Computed values

crystal	system	theory	remark	ΔE_FS of a substitutional solute, bulk CoSi2 site to CoSi2 fracture surface (negative if bound) [eV]
boron substituted for silicon at the coincidence interface between silicon-terminated CoSi2(111) and titanium (0001)	areal solute density 1/0.86 nm⁻², commensurate 7:12 surface cells, θ = 10.9°, ε(Ti) = -2.2%, -2.2%	DFT (r2SCAN)	not checked against measurements; an idealized interface, with no sites tried inside the Ti; the partner has distorted; the fracture surfaces are metastable; may depend strongly on the coverage; the host has moments that may be an artifact; the interface was relaxed in a higher electronic state; the conductor would break within itself first	-0.92